[r²SCAN+rVV10] otherwise hydrogen-terminated Si(001) 2x1 surface, reaction SiCl2(g) → SiCl2* (addition to dangling bonds; the Si atom bridges the two sites) at the two atoms of one dimer (bare Ge and bare Ge), in-plane supercell area 2.36 nm²: ZPE(product) − ZPE(separated reactants) = 0.07 eV
[r²SCAN+rVV10] otherwise H-covered Si(001)-2×1, calculated in a cell of four dimers, reaction Cl* + H* → HCl(g) (recombinative desorption) at the two atoms of one dimer (Si-Cl and Si-H), in-plane supercell area 1.18 nm²: difference in zero-point energy between the separated products and the reactant state (products minus reactant) = -0.08 eV